* Ge1 Ru2 (P6̄2m): PBEsol enthalpy of formation 0.0 eV atom⁻¹
* C4 Hf1 Si1 Ta2 (P3m1): HISS calculated band gap Eg 0.0 eV
* lithium superoxide (Pnnm): HSEsol density of states within about 0.2 eV of the Fermi energy 0.113 states/eV per atom
* Al1 As3 Ga5 N3 (P3m1), biaxially strained by +2.4% in the (0001) plane: r2SCAN out-of-plane strain ε⊥ for the (0001) orientation -1.094 %